DFT results

According to DFT (r2SCAN), the (11-20) surface of MgCdZn3Te5 (R3m) (6.6 Å film) has an electron affinity χ of 3.46 eV.

According to DFT (r2SCAN), a slab cut parallel to the (001) plane of Ag4SnSe5 (about 8 Å thick) has a vacuum work function of 4.91 eV.

At the r2SCAN+rVV10 level, Cu2Ag3PdSn2 (Pm) (remark: doubtful: it includes the strain energy of another functional's geometry) shows an energy relative to the composition-weighted average of Cu3Ag3Sn2 and Ag3Pd3Sn2 in their Pmm2 forms of -11.52 meV per atom.

At the LDA (VWN) level, a nanosheet of SiSe2 (P-4m2) (3 layers) shows a CBM effective mass of 0.21 m_0.

At the MACE-MPA-0 (machine-learned potential) level, Ru5Sn7 (I4mm) shows a c44 of 55.93 GPa and an isotropic Poisson ratio (VRH) of 0.310.

According to DFT-PBEsol, the point defect V_P× (site 3 of 5) in In5GaP5As (Pmm2) (24-atom cell, from the pure elements) (remark: doubtful) has a defect formation enthalpy ΔHf of 2.23 eV.

According to BLYP, a sheet of In6Ga2TeSe7 (remark: doubtful) has an electron affinity χ of 4.08 eV.

According to rVV10, the point defect I_S (site 1 of 3) in In2Ga2S3Te (P3m1) (1 in 12) has a calculated ε(lowest unoccupied) − ε(highest occupied) of 0.000 eV.

According to DFT-PBEsol, HfNiGa (P-62m) has a formation energy per atom of -0.69 eV per atom.

At the hybrid DFT (HSE06) level, the (11-20) surface of KLiMnCl6 (P312) (6.2 Å film) shows a maximum local spin moment of 3.774 μ_B.

According to r2SCAN+SOC, the point defect V_Ga× (site 2 of 5) in Ba2InGa7 (P-4m2) (30-atom cell, from the pure elements) (remark: doubtful: it includes the strain energy of another functional's geometry) has a defect formation enthalpy ΔHf of 0.72 eV.

Experiment gives bulk BiSeI (SbSI type, Pnma) a band gap of 1.32 eV. According to HSE06@PBE, the (010) surface of BiSeI (Pnma) (4.2 Å film) has a calculated energy gap of 2.84 eV.

According to HISS+SOC, Ge4Sb2Te5Se (Pm) has a DOS near EF (about ±0.4 eV) of 0.197 states/eV per atom.

According to hybrid DFT (HSE06), a neutral Co vacancy (next to 4 Co, 4 Ru and 4 W) in TiWRu3Co3 (P4mm) (32-atom cell, from the pure elements) (remark: doubtful: it includes the strain energy of another functional's geometry) has a defect formation enthalpy ΔHf of 1.84 eV.

According to DFT (r2SCAN), the (110) surface of Y4ScSe4 (I4/m) (6.2 Å film) has a vacuum work function of 3.15 eV.

At the optB88-vdW level, the point defect V_Mg× (site 1 of 2) in Mg2HfSnO6 (R3) (40-atom cell) shows a total magnetic moment per cell of 2 μ_B and a maximum local spin moment of 0.229 μ_B.

At the optB88-vdW level, a nanosheet of CaSn2S5 (Pmmn) (1 layer) shows a CBM effective mass of 0.32 m_0.

As measured, undoped HgSe (F-43m) has a band gap of 0.0 eV (zero-gap material). At the DD-RSH-CAM level, the point defect Pt_Hg in cinnabar-type HgSe (P3221) (1 in 12) shows a calculated largest Eg near the Fermi energy of 0.997 eV and a calculated ε(lowest unoccupied) − ε(highest occupied) of 0.997 eV.

At the DFT (r2SCAN) level, Ba4ZnAg2Al (Pmm2) shows a crystallographic density Dx of 4.894 g/cm^3, a ⟨dNN⟩ of 3.064 Å, a lattice parameter a of 4.767 Å, a lattice parameter b of 5.210 Å, a unit-cell parameter c of 11.71 Å and a mean interatomic distance between zinc and its 2 nearest neighbouring atoms of 2.675 Å.

At the DFT-PBEsol level, vanadium substituting for In (4-fold site) in Pt3In7 (Im-3m) (1 in 28) (remark: doubtful) shows a total magnetic moment per cell of 3.06 μ_B.

According to mBEEF, the point defect Cd_Al in In4AlAs4Sb (I-4m2) (1 in 5) (remark: doubtful: it includes the strain energy of another functional's geometry) has an energy of substitution of 1.10 eV.

At the DFT (LDA) level, the point defect Nb_Ir× (next to 11 Ir and 1 Nb) in NbIr8 (I4/mmm) (27-atom cell, Nb-rich) (remark: doubtful: it includes the strain energy of another functional's geometry) shows a defect formation enthalpy ΔHf of -1.65 eV.

At the DFT (LDA) level, the point defect W_Al (11-fold site) in Pt2Al3 (P-3m1) (1 in 27) shows a DOS near EF (about ±0.4 eV) of 0.241 states/eV per atom.

According to r2SCAN+D3(BJ), RuInI6 (C2) has a net magnetic moment μ of 0.12 μ_B/atom.